{"formula": "α-quartz SiO2", "sg": "No. 154", "case": "Sn-Ge pair (Sn_Si–Ge_Si), charge -1, spin 1/2, about C1 symmetry, nucleus: Sn with 4 O at 1.97 to 2.08 Å, part of the defect and with the most spin", "xc": "DD-PBE0 on HSE06 geometries", "remark": "a lower, rearranged state exists", "Voronoi spin population of the atom [electrons]": 0.428}